Calculated properties

Crystal  System  Functional  Remark  ΔEB(Ga 2p3/2) relative to the substrate line [eV]
amorphous InGaZnO4 surface with OH at an areal density of 6.9 nm⁻²  surface Ga atom (bonded to 4 O, and to N of the adsorbate; 2.6 Å below the adsorbate-free surface's top heavy atom) beside intact adsorbed N2H4, adsorption density 0.86 nm⁻²  PBEsol ΔSCF on r²SCAN+rVV10 geometries  its lab check passed, but had no case like this; one small patch, and a learned potential made the glass; the surface is metastable, as it has a lower form  0.28
GaN(0001) with three OH and one H2O per four outermost Ga atoms, one on each  surface Ga atom (bonded to O and 3 N; 1.8 Å below the surface's top heavy atom; one of 12 alike)  HSE06 ΔSCF on r²SCAN+rVV10 geometries  its lab check passed, but had no case like this; the slab has an unscreened polarization field; the surface is metastable, as it has a lower form; the slab's own field lowers the top's lines by roughly 0.2 eV against the substrate's  -0.06